At the PBEsol on HSE06 geometries level, Fe on Ga's site next to Zn on Ga's site in wurtzite GaN in P63mc (charge 0, spin 2, about C1 symmetry, nucleus: Ga with 4 N at 1.94 to 1.97 Å, 3.2 Å from the atom with the most spin) shows a quadrupole coupling eQVzz/h of ⁶⁹Ga of 11.3 MHz and a net spin on the atom (in its Voronoi cell) of 0.018 electrons.